Calculated properties

Crystal, Space group, System, Method, Ionisation energy [eV]
A-type Lu₂O₃, -, "(0001)-oriented surface, 17.3 Å film", r2SCAN, 6.93
CaH₂O₂, -, 2D slab, r2SCAN, 5.23
Al₂PCl, Pmn2₁, "2D slab, 1 layer", PBE+D3(BJ), 6.06
HfSSe, P2/m, "2D slab, 3 layers", PBE0@PBE, 6.55